Ca3Bi2Si3O12 (Ia-3d, #230)
functional: HSE06
calculated E_gap: 4.5 eV